DFT results

Compound & Space group & Method & Formation energy [eV per atom] \\
\hline
LiLa$_2$Pt$_4$Si$_3$ & P-4m2 & r2SCAN meta-GGA & -1.15 \\
YPdAu$_2$ & Fmmm & r2SCAN meta-GGA & -0.79 \\